When Zr4FeOsB4 in No. 25 is calculated with GGA-PBE, the cell volume per atom is 13 Å^3/atom.
When Bi2Sc2Hf3S12 in No. 1 is calculated with HSE, the computed Eg^dir is 2.46 eV.
We ran GGA-PBE on SmRu2Ge2 in I4/mmm and found that its ρ_calc is 9.03 g/cm^3, its energy relative to competing phases is -85 meV atom⁻¹ and its D(EF) is 0.52 per eV per atom.
We ran r²SCAN on Fe9Co16Al7 in No. 225 and found that its ΔHf is -0.4 eV per atom.
When Nb2V2O7F5 in No. 1 is calculated with PBE+U, the ρ_calc is 3.47 g/cm^3.
When PaUTc2 in No. 225 is calculated with GGA-PBE, the ρ_calc is 13.99 g/cm^3, the energy relative to competing phases is 129 meV atom⁻¹, the energy of cohesion is 6.78 eV per atom and the D(EF) is 1.91 per eV per atom.
When V3AsN in Cmcm is calculated with r2SCAN+rVV10, the ρ_calc is 6.69 g/cm^3, the energy relative to competing phases is 56 meV atom⁻¹, the energy of cohesion is 5.43 eV per atom and the D(EF) is 0.61 per eV per atom.
We ran r2SCAN+rVV10 on Ca2RuO3Cl in No. 63 and found that its computed Eg^dir is 1.07 eV.